DFT results

Formula  Space group  Functional  Calculated band gap [eV]
Ir6 Ru1 Zr1  P4/mmm, no. 123  AM05  0.00